[r2SCAN meta-GGA] B2 NiSi, (111) facet, spin-restricted: E_vac − EF = 4.71 eV; vs lab value: NiSi (Pnma): work function = 4.82 eV
[DFT (PBEsol)] Ti2NbSn (Cmcm), (010) surface: E_vac − EF = 4.54 eV
[r2SCAN meta-GGA] Au2ZnAl2 (Pmmn, No. 59), (001) facet: E_vac − EF = 4.29 eV
[DFT (PBEsol)] Pm3Er (P6_3/mmc, No. 194), (10-10) facet: E_vac − EF = 3.18 eV
[r2SCAN meta-GGA] Sc2BiTe (Pbcm, No. 57), (100) facet: E_vac − EF = 3.44 eV
[r2SCAN meta-GGA] TaFeAs (Pnma, No. 62), (013) facet: E_vac − EF = 4.20 eV
[r2SCAN meta-GGA] Li6Mg (R-3, No. 148), (6-4-21) facet: E_vac − EF = 2.97 eV
[DFT (PBEsol)] ZrGe2 (Cmcm, No. 63), (021) facet: E_vac − EF = 4.61 eV
[r²SCAN+rVV10] In4PbBi3 (I4/mcm), (310) surface: E_vac − EF = 4.20 eV
[r2SCAN meta-GGA] Nb3Mo (Fm-3m, No. 225), (111) facet: E_vac − EF = 3.79 eV
[r2SCAN meta-GGA] MgNi5B2 (Immm), (101) surface, no spin: E_vac − EF = 4.59 eV
[r2SCAN meta-GGA] InV2Cl6 (P-31m, No. 162), (0001) facet: E_vac − EF = 4.89 eV
[r2SCAN meta-GGA] ZrTi3N (Cmcm, No. 63), (010) facet: E_vac − EF = 3.43 eV
[r2SCAN meta-GGA] Ta3Be2 (P4/mbm, No. 127), (100) facet: E_vac − EF = 3.93 eV
[r2SCAN meta-GGA] Hf6CN2 (P-31m, No. 162), (3-1-21) facet: E_vac − EF = 3.50 eV
[r2SCAN meta-GGA] LaCoNiAs2 (P4/nmm, No. 129), (103) facet, spin-restricted: E_vac − EF = 3.83 eV